First-principles data

The (110) face of gamma-AlTi (space group P4/mmm) (10.0 Å film) was studied in DFT-PBE, where its specific surface energy equals 1.63 J/m².
Within DFT-PBEsol, the (10-10) face of Re2C (space group P63/mmc) (9.9 Å film) (remark: doubtful: it includes the strain energy of another functional's geometry) is found to have a specific surface energy of 4.17 J/m².
Within r²SCAN+D4, the (11-20) face of CuAgLi4Sb2 (space group R3m) (4.6 Å film) is found to have a specific surface energy of 0.60 J/m².
Within DFT-r2SCAN, the (010) surface of TiNbSiGe (space group Cm) (5.4 Å film) is found to have a specific surface energy of 1.36 J/m².
Within WC, the (100) surface of WAs2 (space group C2/m) (4.0 Å film) (remark: doubtful: it includes the strain energy of another functional's geometry) is found to have a specific surface energy of 1.44 J/m².
Within DFT-PBEsol, the (001) face of In (space group Cmce) (12.6 Å film) is found to have a specific surface energy of 0.48 J/m². Experiment gives In (I4/mmm) a mean surface energy of 0.63 J/m² (generally measured just below melting point).
Within DFT-PBEsol, the (11-20) face of BaS (space group P63/mmc) (4.4 Å film) is found to have a specific surface energy of 0.52 J/m².
Within CHGNet 0.3.0 (machine-learned potential), the (0001) surface of hcp Cu (space group P63/mmc) (10.3 Å film) is found to have a specific surface energy of 0.84 J/m². As measured, Cu (Fm-3m) has a mean surface energy of 1.7 J/m² (solid-vapor).
Within DFT-PBE, the (11-20) face of TiHf3C4 (space group R-3m) (4.8 Å film) (remark: doubtful: it includes the strain energy of another functional's geometry) is found to have a specific surface energy of 3.69 J/m².
Within rSCAN, the (110) face of NiMo (space group P4/mmm) (5.5 Å film) (remark: doubtful: it includes the strain energy of another functional's geometry) is found to have a specific surface energy of 2.82 J/m².
The (010) surface of ZrTiSi4 (space group Amm2) (5.4 Å film) was studied in DFT-PBE, where its specific surface energy equals 1.99 J/m².
The (11-20) face of NiFeTe2 (space group P-3m1) (7.8 Å film) was studied in MACE-MPA-0 (machine-learned potential), where its specific surface energy equals 0.33 J/m².